DFT results

formula; space group; method; result
Ti2PtPd; Pm; DFT-r2SCAN; calculated band gap 0.00 eV
CrTiAs; P-62m; DFT (LDA); electronic density of states near the Fermi level (within about 0.2 eV) 0.627 states/eV per atom